Computed values

- SiH3OCH3 adsorbed on Si-terminated ZrSi2(021) (axes c < a < b): r2SCAN+rVV10//rev-vdW-DF2 (remark: the same calculation in rev-vdW-DF2 missed its lab check on binding energies) G<sub>ads</sub> (harmonic), 10 Pa, 200 °C 0.34 eV, G<sub>ads</sub> (harmonic), 10 Pa, 300 °C 0.63 eV, G<sub>ads</sub> (harmonic), 10 Pa, 400 °C 0.92 eV
- monoclinic HfO<sub>2</sub> (space group P2<sub>1</sub>/c), V<sub>O</sub>–Y<sub>Hf</sub>, on the O site with 3 Hf neighbours at a mean 2.08 Å, net spin 0 μB at charge -1 and 1 μB at charge -2: DFT (r2SCAN) (remark: the pair isn't bound at some charges; one charge would lose its carrier to a band) mass-weighted atomic displacement between the relaxed -1 and -2 charge states 1.93 amu^½ Å, largest atomic displacement between the -1 and -2 charge states 0.11 Å
- the reaction SiI* + H* → HI* + Si* on Si-terminated NiSi2(111) precovered with 15.6 Si per nm², 1.15 nm² cell: harmonic transition-state theory on RPBE//rev-vdW-DF2 (remark: an adsorbed state may be short-lived; the surface itself rearranges; no saddle, and the path may rise further) log10 of the reverse rate coefficient in s⁻¹ per surface site at 300 °C, for unit coverages of the reacting species 9.5
- individual Au adatom on Ru(0001) at +1.5% (tensile) in-plane biaxial strain: RPBE (remark: the same calculation in r2SCAN+rVV10 missed its lab check on metal adatoms) adsorption energy relative to the free atom (negative = bound) -2.790 eV
- bare CoSi2(111), ending in a Si-Co-Si trilayer, surface Si atom (bonded to 3 Co and 2 Si, and to O of the adsorbate; 0.1 Å below the adsorbate-free surface's top heavy atom; one of 2 alike) beside intact adsorbed RuO4, coverage 0.91 per nm²: r2SCAN on r2SCAN+rVV10 geometries (remark: partly dissociated, with a bond stretched by over 18%; may be in another magnetic state; at best metastable, as a reacted form is lower; a bond of the surface opens) net Bader charge of the silicon atom in the ground state 1.12 e, q<sub>Bader</sub>(Si) with the core hole (hole charge included) 0.41 e
- amorphous In-Ga-Zn oxide (In:Ga:Zn = 10:1:1), O atom (bonded to 3 In; 3.38 Å from the defect) at an O vacancy (charge +2; the missing O was bonded to 4 In; nearest metals In at 2.1 Å, In at 2.4 Å, In at 2.4 Å, In at 2.7 Å and In at 3.6 Å): HSE06 on r2SCAN geometries (remark: such values missed their lab check; a learned potential made the glass) ¹⁷O C_Q 6.03 MHz
- Pd<sub>2</sub>In (space group Pnma), averaged over orientations, single crystal with fully diffuse surfaces: r2SCAN + a Boltzmann size-effect model (remark: not checked against measurements; its bulk resistivity comes from a calculation that missed its lab check) electrical resistivity as a 5 nm thin film at 295 K 28.7 μΩ·cm, electrical resistivity as a 10 nm thin film at 295 K 21.4 μΩ·cm, electrical resistivity as a 20 nm thin film at 295 K 17.4 μΩ·cm, electrical resistivity as a 50 nm thin film at 295 K 14.9 μΩ·cm
- the gas-phase protolysis BBr3 + PH3 → BBr2PH2 + HBr: ωB97X-D3(BJ) entropy of the singlet transition state relative to the separated reactants at 298 K and 1 bar -135.1 J/(mol K), ΔZPVE from the separated reactants to the singlet TS -2.2 kJ mol⁻¹
- ZnO, S<sub>O</sub>–Na<sub>Zn</sub>, charge 0, spin 1/2, about C3v symmetry, nucleus: Na with 4 O at 2.13 to 2.54 Å and 1 S at 2.60 Å, part of the defect, 2.6 Å from the atom with the most spin: hybrid DFT (HSE06) (remark: this charge is never the stable one; the isotropic part lacks core polarization) smallest-magnitude principal value of the ²³Na hyperfine tensor -0.37 MHz, principal ²³Na hyperfine coupling constant (intermediate in magnitude) -14.7 MHz, largest-magnitude principal value of the ²³Na hyperfine tensor -14.7 MHz
- single H atom inserted into amorphous W<sub>64</sub>B<sub>20</sub>N<sub>16</sub>, in one cell, at the highest saddle of the easiest endless path, with nearby atoms W 1.79, W 1.81, W 1.83 Å away: DFT (r2SCAN) (remark: a learned potential made the glass) Bader charge on H -0.52 e, H partial volume (approx.) 2.7 Å³, maximum host-atom displacement (W atom) 0.19 Å
- gaseous BHEt, name: ethylhydridoboron: binary-encounter-Bethe (BEB) theory on G0W0 levels//ωB97X-D3(BJ) (remark: not checked against measurements) σ<sub>ion</sub> (total, electron impact, 10 eV) 0.265 Å², σ<sub>ion</sub> (total, electron impact, 12 eV) 0.518 Å², σ<sub>ion</sub> (total, electron impact, 15 eV) 1.33 Å², σ<sub>ion</sub> (total, electron impact, 20 eV) 3.35 Å², σ<sub>ion</sub> (total, electron impact, 30 eV) 6.21 Å², σ<sub>ion</sub> (total, electron impact, 50 eV) 8.35 Å²
- gaseous MgCl(NiPr2)⁺, doublet, cation of: chloro(diisopropylamido)magnesium: ωB97X-D3(BJ) magnesium–chlorine distance 2.138 Å, magnesium–nitrogen distance 2.025 Å, bond angle ∠(Cl–Mg–N) 173 degrees
- reaction Si2H6* → 2 SiH3* on Ru/Si-terminated CsCl-type RuSi(110) precovered with 7.2 Cl per nm², 0.97 nm² cell: r2SCAN+rVV10//rev-vdW-DF2 (remark: the same calculation in rev-vdW-DF2 missed its lab check on clean surfaces' barriers; the surface itself rearranges; the layer rearranges into a higher form than its reference, and a lower one may exist; any barrier to entering the layer is left out) apparent activation barrier, referenced to the gas-phase reactant -1.19 eV
- HfZrO<sub>4</sub> (space group Pc), Ta<sub>Hf</sub>–La<sub>Hf</sub>, polar orthorhombic phase, Hf and Zr in alternate (001) planes, charge +1, spin 1/2, about C1 symmetry, nucleus: La with 8 O at 2.29 to 2.96 Å, part of the defect, 2.32 Å from the atom with the most spin: r2SCAN on HSE06 geometries (remark: a lower, rearranged state exists; the isotropic part lacks core polarization) ¹³⁹La Fermi contact hyperfine coupling 119 MHz, axial component T of the ¹³⁹La A-tensor (A∥ = a<sub>iso</sub> + 2T) 50.3 MHz
- 6-atom Co nucleus on low-cristobalite SiO<sub>2</sub>(101) covered with 4.9 NH<sub>2</sub> per nm², lowest form found, unreacted with the surface: DFT-PBEsol (remark: the same calculation in r2SCAN+rVV10 missed its lab check; may include a change of the surface itself; the surface is metastable, as it has a lower form) E<sub>b</sub> = [n E<sub>adatom</sub>/slab − E<sub>cluster</sub>/slab − (n − 1) E<sub>slab</sub>]/n 1.26 eV, detachment energy of one atom to an isolated adatom 2.67 eV, energy per atom relative to the bulk metal 2.25 eV, E<sub>bind</sub> per atom, free-atom reference (positive = stable) 3.57 eV, dissociation energy into adsorbed 3-atom and 3-atom clusters 4.30 eV
- amorphous In-Ga mixed oxide with a molar In-to-Ga ratio of 1:5, Ga atom (bonded to 5 O; 3.70 Å from the defect) at an O vacancy (charge 0; the missing O was bonded to 1 In and 2 Ga; nearest metals Ga at 1.6 Å, Ga at 2.1 Å, In at 2.2 Å, Ga at 3.0 Å and Ga at 3.3 Å): DFT (r2SCAN) (remark: not checked against measurements; a learned potential made the glass; with the core hole its sign may differ) Ga 1s XPS binding energy shift (initial-state approximation) referenced to the mean of all Ga sites in the defect-free film 0.42 eV, initial-state gallium 1s core-electron binding energy minus that of the same atom without the defect 0.18 eV